Task: estimate the CCSD(T)//ωB97X-D3(BJ) result for the gas-phase dissociative electron attachment e⁻ + InCl2(OEt) → InCl2⁻ + OEt (remark: not checked against measurements; a structure keeps a stray imaginary mode).
Answer: Eth (thermochemical, 0 K) -0.33 eV

Task: estimate the DFT-r2SCAN result for KSn2 (P63/mmc) (r2SCAN structure).
Answer: resistivity–mean free path product for transport along a, constant-λ approximation 16.4 ×10⁻¹⁶ Ω m², product of bulk resistivity and electron mean free path for current along c, with constant mean free path 18.4 ×10⁻¹⁶ Ω m² and product of bulk resistivity and electron mean free path ρ0λ (constant λ, conductivity averaged over directions) 17.0 ×10⁻¹⁶ Ω m²